First-principles data

Formula  Symmetry  Method  Result
SrTiO3  P63/mmc  DFT (r2SCAN)  mean Bader charge on strontium atoms 1.64 e; mean Bader charge on titanium atoms 2.32 e; mean Bader charge on oxygen atoms -1.32 e
Ce6Mg23Sb  Fm-3m  DFT (r2SCAN)  logarithmic derivative of the magnetic moment with respect to volume 0.26; bulk modulus B 39.0 GPa